compound & space group & functional & result \\
\hline
AgAlGeSe4 & I-4 & DFT-PBEsol & calculated lowest direct band-gap energy E$_{dir}$ 1.331 eV \\
V$_{4}$Ir$_{6}$AlIn & #139 & AM05 & ΔE$_{f}$ -0.47 eV per atom \\